Calculated properties

RPBE on rescaled PBEsol geometries run on Ni in Fm-3m, unsupported (111) film with a thickness of 1.4 nm, made, 7-layer slab (remark: this method missed its lab check on elements' work functions) finished: WF = 4.82 eV
RPBE on rescaled r2SCAN geometries run on TiSi2 in Fddd, free-standing 1.24 nm thick (010) film, with a the shortest axis and c the longest, 18 atomic layers, both faces Si-terminated and cut 0.72 Å above the next Ti layer, with 4.9 F atoms/nm² adsorbed in an ordered layer on the top face (remark: this method missed its lab check on elements' work functions) finished: average work function of the top and bottom surfaces = 5.01 eV